Calculated properties

## NiCu3Ag2 (space group P-3m1), uniaxially strained by +1% along [0001]
PET-OMAD-S (machine-learned potential) results
lowest optical phonon at the zone centre (negative if imaginary): 48.11 cm⁻¹

## Ag2HgSiSeTe3 (space group Cm)
PBEsol+D3(BJ) results
computed smallest direct gap: 0.283 eV